- clean a-HfO2 surface, reaction Ru(tmm)(CO)3 → Ru(tmm)(CO)2* + CO (Ru(tmm)(CO)3 = tricarbonyl(trimethylenemethane)ruthenium) at a full inhibitor layer of butanethiol (bound by BuSH → C4H9S* + H*; 0.8 per nm²), 1.19 nm² cell: r²SCAN+rVV10 (remark: not checked against measurements; from a constrained structure, not a true saddle; one patch of a glass that a learned potential made) ΔE‡ relative to the separated reactants 0.85 eV, energy barrier with respect to the adsorbed state 2.00 eV, ΔE_TS = E_TS(with inhibitor) − E_TS(without inhibitor), best site on each surface 0.71 eV
- O-terminated TiN(111) (a complete O layer on the sites of the next N layer, H on a third of the O) carrying the product of O-H* + MoO2Br2 → O-MoO2Br* + HBr, reaction MoO2Br* + H2 → MoHOBr(OH)*, 0.93 nm² cell: optB88-vdW//r²SCAN+rVV10 (remark: not checked against measurements; a higher saddle may lie on the way; other bonds change too; the reference surface relaxed to a lower form) energy barrier with respect to the adsorbed state 1.42 eV, ΔE‡ relative to the separated reactants 1.33 eV
- clean W(110), reaction Si(OH)(OtBu)3 → Si(OH)(OtBu)2* + OtBu* (Si(OH)(OtBu)3 = tris(tert-butoxy)(hydroxy)silane) at a full inhibitor layer of aniline (bound by aniline → C6H6N* + ½ H2; 2.7 per nm²), less one molecule per cell,, 1.48 nm² cell: rev-vdW-DF2//r²SCAN+rVV10 (remark: not checked against measurements) ΔE, separated reactants → adsorbed products 0.47 eV
- α-cristobalite SiO2(101) surface with 4.9 Si-H groups per nm², reaction HfCp(NMe2)3 → Hf(C5H5)(NMe2)2* + NMe2* (opening one of the surface's Si-O bonds; HfCp(NMe2)3 = (cyclopentadienyl)tris(dimethylamido)hafnium), 1.63 nm² cell, gas at 10 Pa: transition-state theory on HSE06-D3(BJ)//r²SCAN+rVV10 (remark: r2SCAN+rVV10 missed its lab check on sticking probabilities; a lower path may exist; with estimated vibrations) log10 of the first-order rate constant for reaction of the adsorbed species, in s⁻¹, at 250 °C -17.6